DFT results

[PBE] zinc-blende ZnSe [F-43m], -1% (111) biaxial strain (remark: doubtful): static relative permittivity = 10.6; vs measured: unstrained ZnSe (cubic, F-43m): static permittivity = 9.1 (300 K)
[LDA] β-Zr2N2S, +1.5% [1-100]/[11-20] shear strain: static relative permittivity = 21.8